First-principles data

At the BEEF-vdW level, the (110) facet of O₃PtSr [Cmcm, orthorhombic] (12.2 Å slab) shows a computed Eg of 0.21 eV.
At the DFT-LDA level, a substitutional Co impurity at the Rh site in CrRh [P4/mmm, tetragonal] (site fraction 1/16) shows a substitution energy E_sub of 0.12 eV.
According to GGA-PBEsol, MnFePt2Ni7 [Cm] has a V/N of 11.6 Å^3/atom.
At the PBEsol0 level, Ag₂CaS₂ [P3̄m1, trigonal] shows a computed largest energy gap near the Fermi level of 2.475 eV and a computed HOMO-LUMO gap of 2.475 eV.
According to GGA-PBEsol, a substitutional In impurity at the Ag site (next to 7 Ag and 6 Cu) in Ag₅Cu₃ [Pmm2, orthorhombic] (site fraction 1/20) has a substitution energy E_sub of -0.28 eV.
According to r²SCAN, a film with its surfaces parallel to the (0001) planes of Ru₃Ta (thickness of about 9 Å, with substitution of the outermost Ru by Rh) has a computed Eg of 0.00 eV.
At the r²SCAN level, a substitutional Sb impurity at the Bi site in Ba₄BiOP [I4mm, tetragonal] (site fraction 1/5) shows a unit-cell edge length a of 5.175 Å, a cell length c of 18.34 Å, an average distance from the impurity site to the 9 nearest atoms of 3.714 Å and an atomic volume change ΔΩ/Ω0 of -0.314 %.
At the r2SCAN+SOC level, Nb₃W [R3̄m, rhombohedral] shows an electronic density of states near the Fermi level (within about 0.4 eV) of 1.086 states/eV per atom.
According to HSE, a substitutional Si impurity at the Cu site in infinite-layer CuO₂Sr (site fraction 1/8) (remark: doubtful: the cell isn't fully relaxed) has a substitution energy E_sub of -6.59 eV.
According to HISS, MoTiV₄ [Cmmm, orthorhombic] has a V/N of 13.9 Å^3/atom.
At the HISS level, a substitutional Pb impurity at the Sb site in Pd₅SbTi [P4/mmm, tetragonal] (site fraction 1/4) shows an electronic density of states near the Fermi level (within about 0.4 eV) of 0.317 states/eV per atom.
At the HISS+SOC level, the (100) facet of AgAuHf [P4/nmm, tetragonal] (10.3 Å slab) (remark: doubtful) shows an electronic density of states near the Fermi level (within about 0.2 eV) of 0.398 states/eV per atom.